formula  system  functional  remark  result
F-covered Ru(0001) (1.0 F atoms per nm² on the terrace)  etch step *RuO2 + *F → RuO2F(g) (the Ru is an adatom, and takes F from the terrace), in-plane supercell area: 1.01 nm2  r2SCAN+rVV10  not checked against measurements  reaction energy to the adsorbed products, before desorption -0.18 eV
F-covered Mo(110) (3.6 F atoms per nm² on the terrace)  etch step *MoF4 + *F → MoF5(g) (the Mo is an adatom, and takes F from the terrace), in-plane supercell area: 1.12 nm2  RPBE//r2SCAN+rVV10  not checked against measurements; the open-shell product is less sure  net reaction energy after product desorption 3.30 eV; product desorption energy 2.76 eV
Br-covered Pt(111) (0.9 Br atoms per nm² on the terrace)  etch step *Pt + *Br → PtBr(g) (the Pt is an adatom, and takes Br from the terrace), in-plane supercell area: 1.07 nm2  r2SCAN+rVV10  not checked against measurements; another form of the site takes a further ligand with no barrier; its electronic state is in doubt  reaction energy to the adsorbed products, before desorption -0.32 eV
metal–ligand bond scission on Ir(111) (Ir(cyclo[C(CH2)CHCHCHCH])(cod)* → Ir(cod)* + cyclo[C(CH2)CHCHCHCH]*)  cod: 1,5-cyclooctadiene  r2SCAN+rVV10//rev-vdW-DF2  this method puts whole depositions too far uphill  reaction energy E_rxn, non-interacting separate adsorbates -0.54 eV
methylated amorphous SiO2 (a model of SiOCH), with 2.8 Si-CH3 and 1.4 OH per nm², carrying the product of O-H* + Ru(PhEt)(Et-chd) → O-Ru(PhEt)(Et-chd·H)*  reaction Ru(PhEt)(Et-chd·H)* + H2 → RuH(PhEt)(Et-chd·H)* + H* (with that H on an atom that held the fragment), 1.45 nm² periodic slab model  optB88-vdW//r2SCAN+rVV10  not checked against measurements; a product has no bond to the surface, and might desorb; one patch of a glass that a learned potential made; other bonds change too; the slab may have a lower form  reaction energy from the separated reactants to the adsorbed products -0.52 eV
CH3N(CH)CH3(ads) → N(CH3)2(ads) + CH(ads) on Al3Ti(110) with Al termination  -  RPBE//rev-vdW-DF2  not checked against measurements  reaction energy E_rxn, non-interacting separate adsorbates -0.81 eV
reaction Rh(CH3C(O)CHC(CH2)O)(acac)* → Rh(acac)* + CH3C(O)CHC(CH2)O* on Rh(111) precovered with 2.5 I per nm²  1.57 nm² cell, acac: acetylacetonate  RPBE//rev-vdW-DF2  this method puts whole depositions too far uphill  reaction energy E_rxn, non-interacting separate adsorbates 0.04 eV
Langmuir–Hinshelwood step RuF* + H* → Ru* + HF* on Al-terminated RuAl(100)  -  RPBE//rev-vdW-DF2  this method puts whole depositions too far uphill  reaction energy E_rxn, non-interacting separate adsorbates 1.15 eV
pristine Cu(111)  reaction Hf(NEtMe)4 → C12H31HfN4* + H* (by C-H scission; Hf(NEtMe)4 = tetrakis(ethylmethylamido)hafnium) at a full inhibitor layer of acetylacetone (enol) (bound by Hacac → C5H7O2* + ½ H2; 2.7 per nm²), less one molecule per cell,, 1.48 nm² periodic slab model  r2SCAN+rVV10  not checked against measurements; a product has no bond to the surface, and might desorb; the inhibitors move aside, over an unknown barrier  reaction energy from the separated reactants to the adsorbed products -0.18 eV